compound & case & method & remark & result \\
\hline
AlN(10$\bar{1}$0) surface with one terminal Al-F bond per top-layer Al and one terminal N-H bond per top-layer N & etch step *AlF + *NH + HF(g) → *AlF-F + *NH-H (HF splitting its H-F bond over AlF and NH), 0.93 nm² cell & r2SCAN+rVV10 & - & Al-F distance at the transition state (a bond that the reaction forms) 1.90 Å; N-H distance at the transition state (a bond that the reaction forms) 1.19 Å; fluorine–hydrogen separation in the transition state for the bond that breaks 1.22 Å; lower bound on the imaginary frequency of the transition state 318 1/cm \\
fluorinated α-Al2O3(0001), with 5.1 terminal F and 5.1 bridging F per nm² & etch step *AlF2 + HF(g) → *AlF2-F + H (on 1 O) (HF splitting its H-F bond), 1.37 nm² cell & r2SCAN+rVV10 & - & Al-F distance at the transition state (a bond that the reaction forms) 2.04 Å; fluorine–hydrogen separation in the transition state for the bond that breaks 0.95 Å; lower bound on the imaginary frequency of the transition state 280 1/cm \\
RuAl(110) with a terrace F coverage of 1.0 nm⁻² & etch step *AlF2 + *F → AlF3(g) (the Al is an adatom, and takes F from the terrace), 1.00 nm² cell & r2SCAN+rVV10 & r2SCAN+rVV10's magnetism here may be an artefact & Al-F separation at the saddle point (bond formed in the reaction) 2.15 Å; interatomic Ru-F distance in the activated complex (bond cleaved by the reaction) 2.37 Å; interatomic Al-F distance in the activated complex (bond cleaved by the reaction) 1.89 Å; lower bound on the imaginary frequency of the transition state 152 1/cm \\